Simulation summary

free-standing (010) slab of polar orthorhombic (Pca21) Hf0.5Zr0.5O2 with 6 cation layers, clean slab, biaxial strain of -3%, polar axis along c, alternating Hf/Zr layers by r2SCAN+rVV10 (remark: not checked against measurements; it may have no barrier to the lower form; only metastable) → surface stress σs parallel to the 4.91 Å side of the cell (+ tensile, − compressive) 4.46 N/m, in-plane surface stress normal to the 4.91 Å lattice vector (positive = tensile) 6.55 N/m, shear surface stress along the 4.91 Å cell edge (absolute value) 4.72 N/m